Formula	Case	Functional	Remark	²H NMR quadrupolar coupling parameter C_Q [MHz]	Electric field gradient asymmetry parameter
amorphous InGaZnO4 of low density (5.53 g/cm³)	H atom (neighbours Ga at 1.68 Å (which has 4 O), In at 1.95 Å (4 O); nearest O at 2.31 and 2.46 Å) at an O vacancy holding one H (charge -1; as H on metal; the missing O was bonded to 2 In and 1 Ga; nearest metals In at 1.4 Å, In at 2.1 Å, Ga at 2.7 Å, Ga at 3.2 Å and Zn at 3.2 Å)	LAK on r2SCAN geometries	such values missed their lab check, which had only other elements; a learned potential made the glass; it may ionize in a larger cell; metals trap two of the electrons, and in HSE06 such forms are almost never as stable as charge +1	0.072	0.21
amorphous indium gallium zinc oxide with an atomic ratio of In:Ga:Zn = 10:1:1	H atom (neighbours In at 1.87 Å (which has 5 O), In at 2.19 Å (5 O); nearest O at 2.41 and 2.63 Å) at interstitial H (charge -1; as H on metal; nearest metals In at 1.9 Å, In at 2.2 Å, In at 2.6 Å, In at 3.2 Å and In at 3.3 Å)	HSE06 on r2SCAN geometries	such values missed their lab check, which had only other elements; a learned potential made the glass; usually not the lowest form at this charge	0.034	0.31
amorphous indium gallium zinc oxide with an atomic ratio of In:Ga:Zn = 1:3:2	H atom (neighbours Ga at 1.65 Å (which has 3 O), Ga at 1.85 Å (3 O); nearest O at 2.70 and 2.74 Å) at an O vacancy holding one H (charge +1; as H on metal; the missing O was bonded to 3 Ga; nearest metals Ga at 1.7 Å, Ga at 2.0 Å, Ga at 2.2 Å, Ga at 3.5 Å and Ga at 3.5 Å)	HSE06 on r2SCAN geometries	such values missed their lab check, which had only other elements; a learned potential made the glass	0.063	0.43
amorphous In-Ga-Zn oxide (In:Ga:Zn = 1:3:6)	H atom (of a hydroxyl; nearest O at 0.965 and 2.64 Å; its O has Ga at 1.89 Å (which has 4 O), Zn at 2.06 Å (4 O)) at interstitial H (charge +1; as a hydroxyl; nearest metals Ga at 2.4 Å, Zn at 2.6 Å, Zn at 2.7 Å, Zn at 2.8 Å and Ga at 3.2 Å)	r2SCAN	such values missed their lab check, which had only other elements; a learned potential made the glass	0.306	0.07
a-InZnO (In:Zn = 1:1)	H atom (neighbours Zn at 1.69 Å (which has 3 O), Zn at 1.84 Å (4 O), In at 2.20 Å (5 O); nearest O at 2.67 and 2.69 Å) at interstitial H (charge -1; as H on metal; nearest metals Zn at 1.7 Å, Zn at 1.8 Å, In at 2.2 Å, Zn at 3.3 Å and Zn at 3.3 Å)	HSE06 on r2SCAN geometries	such values missed their lab check, which had only other elements; a learned potential made the glass; usually not the lowest form at this charge; includes a lasting rearrangement of the glass	0.050	0.57
amorphous indium gallium zinc oxide with an atomic ratio of In:Ga:Zn = 2:1:1	H atom (neighbours Zn at 1.72 Å (which has 4 O), Zn at 1.81 Å (5 O), In at 2.07 Å (5 O); nearest O at 2.43 and 2.49 Å) at interstitial H (charge -1; as H on metal; nearest metals Zn at 1.7 Å, Zn at 1.8 Å, In at 2.1 Å, In at 3.1 Å and In at 3.3 Å)	HSE06 on r2SCAN geometries	such values missed their lab check, which had only other elements; a learned potential made the glass; usually not the lowest form at this charge	-0.043	0.19
amorphous indium gallium zinc oxide with an atomic ratio of In:Ga:Zn = 1:1:2	H atom (neighbours Ga at 1.60 Å (which has 3 O), Ga at 1.82 Å (4 O), Zn at 2.24 Å (4 O); nearest O at 2.47 and 2.74 Å) at an O vacancy holding one H (charge +1; as H on metal; the missing O was bonded to 2 Ga and 1 Zn; nearest metals Ga at 1.7 Å, Ga at 1.9 Å, Zn at 2.0 Å, In at 3.2 Å and Zn at 3.4 Å)	r2SCAN	such values missed their lab check, which had only other elements; a learned potential made the glass	0.083	0.32
Ga2O3 in the amorphous phase	H atom (of a hydroxyl; nearest O at 1.006 and 1.57 Å; its O has Ga at 1.84 Å (which has 4 O), Ga at 1.87 Å (5 O)) at interstitial H (charge +1; as a hydroxyl; nearest metals Ga at 2.3 Å, Ga at 2.4 Å, Ga at 2.4 Å, Ga at 2.8 Å and Ga at 3.0 Å)	LAK on r2SCAN geometries	such values missed their lab check, which had only other elements; a learned potential made the glass	0.174	0.12